First-principles data

We ran mBJ on CsKPtTe$_2$ in Imm2, orthorhombic and found that its reciprocal of the direction-averaged inverse hole effective mass is 1.136 m₀. We ran PBEsol on a (100)-oriented slab of FeRh$_2$Ge (~8 Å thick, indexed on the ordered crystal's axes, outermost Fe replaced by Ru) and found that its net magnetic moment μ is 0.60 μB per atom. When a nickel-on-zinc substitution (Ni$_\text{Zn}$) in CsYZnTe$_3$ in Cmcm, orthorhombic (1 in every 6 substituted) is calculated with PBEsol (remark: doubtful: the moment doesn't fit the electron count, so bands are partly filled on this k-mesh), the net spin magnetic moment per cell is 1.753 μ_B and the largest local magnetic moment (spin contribution) is 0.842 μ_B. When the Ca$_2$BiF (100) surface in P4/nmm, tetragonal (11.6 Å thin film) is calculated with HSE06, the calculated min. direct gap is 1.168 eV. We ran SevenNet-l3i5 (machine-learned potential) on a neutral boron interstitial (B$_\text{i}$) in Ag$_4$Al$_3$ in P1, triclinic (supercell size: 28 atoms, chemical potential limit: Al-rich) and found that its formation enthalpy is 1.17 eV. When the Sr$_2$CuGe$_2$O$_7$ (100) surface in P$\bar{4}$2$_1$m, tetragonal (12.4 Å thin film) is calculated with SOGGA (remark: doubtful: the run may have ended in a false, metastable or unconverged electronic or spin state), the calculated energy band gap is 0.00 eV. When the (110) surface of WPd5Cu4 in P4/mmm (3.9 Å film) is calculated with optB88-vdW, the work function φ is 5.07 eV. When a two-dimensional crystal of ScI$_3$ in R$\bar{3}$, rhombohedral (N = 3 layers) is calculated with LDA, the VBM depth below vacuum is 6.48 eV. When a neutral copper vacancy defect (Vac$_\text{Cu}$) in LaCu$_4$In in F$\bar{4}$3m, cubic (vs. pure elements, 24 atoms/cell) is calculated with LDA (remark: doubtful: it includes the strain energy of another functional's geometry), the formation enthalpy is 0.98 eV. When an indium-on-niobium substitution (In$_\text{Nb}$) in Ba$_2$LaNbO$_6$ in C2/m, monoclinic (1 in every 4 substituted) is calculated with r2SCAN+rVV10, the net spin magnetic moment per cell is 2 μ_B and the largest local magnetic moment (spin contribution) is 0.239 μ_B. We ran DD-r2SCANH on an antimony-on-lead substitution (Sb$_\text{Pb}$) (site 3 of 3) in Pb$_4$Hf$_3$TiO$_{12}$ in Pm, monoclinic (1 in every 8 substituted) and found that its calculated largest gap near E$_F$ is 2.383 eV, its calculated electronic gap between occupied and empty levels is 2.075 eV, its net spin magnetic moment per cell is 1 μ_B and its largest local magnetic moment (spin contribution) is 0.753 μ_B. We ran r²SCAN on the Rh$_4$PtGa$_5$ (110) surface in P4/mmm, tetragonal (8.3 Å thin film) and found that its work function φ is 4.82 eV. When InAl6P4As3 in R3m is calculated with PBEsol (remark: doubtful: it relaxed to a cell whose proportions differ from the given one's by over 8%), the calculated largest gap near E$_F$ is 1.093 eV and the calculated electronic gap between occupied and empty levels is 1.093 eV. When an antimony-on-tellurium substitution (Sb$_\text{Te}$) (next to 3 Cd and 1 Zn) in CdZn$_4$Se$_2$Te$_3$ in Cm, monoclinic (1 in every 9 substituted) is calculated with HSE06 (remark: doubtful), the net spin magnetic moment per cell is 0.000 μ_B and the largest local magnetic moment (spin contribution) is 0.000 μ_B. When the TiCo (010) surface in Pnma, orthorhombic (6.1 Å thin film) is calculated with r²SCAN, the surface energy γ is 2.54 J/m^2. We ran optB88-vdW on ScWN3 in P21/m and found that its calculated energy band gap is 1.53 eV. When Sr$_3$In$_2$P$_4$ in Pnnm, orthorhombic is calculated with HSE06, the calculated energy band gap is 1.34 eV. When W$_4$MnCr$_7$Ge$_2$Si$_2$ in Fmm2, orthorhombic is calculated with r²SCAN, the net magnetic moment μ is 0.55 μB per atom. We ran r²SCAN on Co substituting for Pt in FePtSb6 in C2/m (1 in 4) and found that its calculated electronic gap between occupied and empty levels is 0.048 eV. When the neutral Nb vacancy (site 2 of 2) in Nb2WVS8 in Pmm2, No. 25 (24-site supercell) is calculated with rVV10 (remark: doubtful: the cell, or its vacuum, may be too small for this result), the near-Fermi-level density of states (DOS, window half-width ≈ 0.4 eV) is 0.447 states/eV per atom, the spin polarization around the Fermi energy is -8.05 % and the net spin magnetic moment per cell is 1.133 μ_B. We ran AM05 on Cs$_2$K$_2$OsO$_4$ in C2/m, monoclinic and found that its largest local magnetic moment (spin contribution) is 1.212 μ_B. We ran HSE06 on the BaSr$_2$Cu (11$\bar{2}$0) surface in R$\bar{3}$m, rhombohedral (8.7 Å thin film) and found that its calculated energy band gap is 0.00 eV. When a silicon-on-aluminum substitution (Si$_\text{Al}$) in Ti$_2$AlN in P6$_3$/mmc, hexagonal (with 25% silicon) is calculated with OFR2, the near-Fermi-level density of states (DOS, window half-width ≈ 0.4 eV) is 0.441 states/eV per atom. When a cadmium-on-copper substitution (Cd$_\text{Cu}$) in CsCl-type PdCu (1 in every 16 substituted) is calculated with PET-OMat-S (machine-learned potential), the substitution energy E$_{sub}$ is -0.46 eV.